{"formula": "Ru2Co2Cu4Al7Cd", "sg": "I4mm", "case": "near pair", "xc": "PBEsol", "density of states N(E) averaged over approximately E_F ± 0.4 eV [states/eV per atom]": 0.345}
{"formula": "Cr4GeC2As", "sg": "P-6m2", "xc": "HSE06", "density of states N(E) averaged over approximately E_F ± 0.4 eV [states/eV per atom]": 0.215, "spin polarization near the Fermi level [%]": -2.59, "highest spin magnetic moment among all atomic sites [μ_B]": 2.841}
{"formula": "ZrPd2Ag", "sg": "P4/mmm", "case": "neutral Zr-on-Pd antisite, 32-atom cell", "xc": "r2SCAN", "density of states N(E) averaged over approximately E_F ± 0.4 eV [states/eV per atom]": 0.518}
{"formula": "AuAg2In", "sg": "I4/mmm", "case": "neutral Au monovacancy, 36-atom simulation cell", "xc": "r2SCAN+SOC", "density of states N(E) averaged over approximately E_F ± 0.4 eV [states/eV per atom]": 0.292}
{"formula": "AlB2-type zirconium diboride", "xc": "WC", "density of states N(E) averaged over approximately E_F ± 0.4 eV [states/eV per atom]": 0.109}
{"formula": "Zn13Al2", "sg": "R-3m", "xc": "LDA", "density of states N(E) averaged over approximately E_F ± 0.4 eV [states/eV per atom]": 0.298}
{"formula": "AgAuAl", "sg": "Fmm2", "xc": "WC", "density of states N(E) averaged over approximately E_F ± 0.4 eV [states/eV per atom]": 0.240}
{"formula": "A15 V3Ir", "case": "Sn on the vanadium site, site fraction 1/24", "xc": "r2SCAN", "density of states N(E) averaged over approximately E_F ± 0.4 eV [states/eV per atom]": 0.728}
{"formula": "Rh4Sn5", "sg": "Fmmm", "xc": "r2SCAN", "density of states N(E) averaged over approximately E_F ± 0.4 eV [states/eV per atom]": 0.384}
{"formula": "Zr2TiVS8", "sg": "P2/m", "xc": "rVV10", "density of states N(E) averaged over approximately E_F ± 0.4 eV [states/eV per atom]": 0.338, "spin polarization near the Fermi level [%]": 67.10, "highest spin magnetic moment among all atomic sites [μ_B]": 1.068}
{"formula": "ZrPtSe2Te2", "sg": "P3m1", "case": "Sb on the Se site (next to 3 Zr), site fraction 1/8", "xc": "mBEEF", "density of states N(E) averaged over approximately E_F ± 0.4 eV [states/eV per atom]": 0.208}
{"formula": "EuCrO3", "sg": "Pnma", "xc": "PBEsol", "remark": "not the ground state", "density of states N(E) averaged over approximately E_F ± 0.4 eV [states/eV per atom]": 1.431, "spin polarization near the Fermi level [%]": 99.64, "highest spin magnetic moment among all atomic sites [μ_B]": 6.323}
{"formula": "δ-Sb2Te", "case": "Lu on the Sb site (site 1 of 3), site fraction 1/24", "xc": "r2SCAN-L", "density of states N(E) averaged over approximately E_F ± 0.4 eV [states/eV per atom]": 0.247}
{"formula": "Hf6TiN7", "sg": "R-3", "case": "neutral N self-interstitial, 28-atom simulation cell", "xc": "HSE06", "density of states N(E) averaged over approximately E_F ± 0.4 eV [states/eV per atom]": 0.227}
{"formula": "Ti2GaN", "sg": "P63/mmc", "xc": "GAM", "density of states N(E) averaged over approximately E_F ± 0.4 eV [states/eV per atom]": 0.442}
{"formula": "Sr3Ca5", "sg": "R-3m", "xc": "r2SCAN+D3(BJ)", "density of states N(E) averaged over approximately E_F ± 0.4 eV [states/eV per atom]": 1.089}
{"formula": "Mg14ZrNi", "sg": "P-6m2", "case": "neutral Mg monovacancy (next to 10 Mg and 2 Zr), 32-atom simulation cell", "xc": "optPBE-vdW", "density of states N(E) averaged over approximately E_F ± 0.4 eV [states/eV per atom]": 0.542}
{"formula": "TiHf2TaSe8", "sg": "P2/m", "xc": "optB88-vdW", "density of states N(E) averaged over approximately E_F ± 0.4 eV [states/eV per atom]": 0.376}
{"formula": "Zr3SiO", "sg": "Cmcm", "case": "Pb on the Zr site (site 2 of 2), 8.33% Pb doping", "xc": "HISS", "density of states N(E) averaged over approximately E_F ± 0.4 eV [states/eV per atom]": 0.363}
{"formula": "AgNiPtO4", "sg": "Imma", "case": "neutral Ag monovacancy, 28-atom simulation cell", "xc": "BEEF-vdW", "density of states N(E) averaged over approximately E_F ± 0.4 eV [states/eV per atom]": 0.273, "spin polarization near the Fermi level [%]": 68.16, "M_tot per cell [μ_B]": 3, "highest spin magnetic moment among all atomic sites [μ_B]": 0.684}
{"formula": "Sr2Au3Al4Sb", "sg": "P-4m2", "case": "neutral Au monovacancy (4-fold site), 30-atom simulation cell", "xc": "MS1", "density of states N(E) averaged over approximately E_F ± 0.4 eV [states/eV per atom]": 0.373}
{"formula": "Ca2Pd5PtAl4", "sg": "Cmmm", "xc": "LDA", "remark": "doubtful", "density of states N(E) averaged over approximately E_F ± 0.4 eV [states/eV per atom]": 0.266}
{"formula": "CrIr3", "sg": "Pm-3m", "case": "Pt on the Cr site, 25% Pt doping", "xc": "HSE06", "density of states N(E) averaged over approximately E_F ± 0.4 eV [states/eV per atom]": 0.587, "spin polarization near the Fermi level [%]": 24.41, "M_tot per cell [μ_B]": 2.961, "highest spin magnetic moment among all atomic sites [μ_B]": 3.003}
{"formula": "Mo5B2P", "sg": "I4/mcm", "xc": "WC", "density of states N(E) averaged over approximately E_F ± 0.4 eV [states/eV per atom]": 0.661}
{"formula": "Ca2RhAl3", "sg": "R-3m", "xc": "HSE06", "density of states N(E) averaged over approximately E_F ± 0.4 eV [states/eV per atom]": 0.400}
{"formula": "Au3Ag7Al", "sg": "P3", "case": "neutral Ag vacancy (next to 9 Ag and 3 Au), 33-atom cell", "xc": "AM05", "density of states N(E) averaged over approximately E_F ± 0.4 eV [states/eV per atom]": 0.281}
{"formula": "Mn2AgAl3", "sg": "P4/mmm", "xc": "PBEsol", "density of states N(E) averaged over approximately E_F ± 0.4 eV [states/eV per atom]": 0.499, "spin polarization near the Fermi level [%]": -32.38, "highest spin magnetic moment among all atomic sites [μ_B]": 2.143}
{"formula": "Sc2Pt3Al", "sg": "R-3m", "case": "Hf on the Sc site, 25% Hf doping", "xc": "HSE06", "density of states N(E) averaged over approximately E_F ± 0.4 eV [states/eV per atom]": 0.385}
{"formula": "SrMg3Ag2", "sg": "P6/mmm", "case": "neutral Ag monovacancy, 36-atom simulation cell", "xc": "HSE12", "density of states N(E) averaged over approximately E_F ± 0.4 eV [states/eV per atom]": 0.437}
{"formula": "SrYZn2Ga2", "sg": "P-3m1", "case": "neutral Ga-on-Y antisite defect, 24-atom simulation cell", "xc": "PBEsol", "density of states N(E) averaged over approximately E_F ± 0.4 eV [states/eV per atom]": 0.447}
{"formula": "Sc5Pd2Au", "sg": "I4/mcm", "case": "Zr on the Sc site (12-fold site), site fraction 1/20", "xc": "AM05", "density of states N(E) averaged over approximately E_F ± 0.4 eV [states/eV per atom]": 1.214}
{"formula": "Ti4Ga2AlGe5", "sg": "C2", "case": "Hf substituting for Ti (12-fold site), 1 in 16", "xc": "HSE06", "density of states N(E) averaged over approximately E_F ± 0.4 eV [states/eV per atom]": 0.352}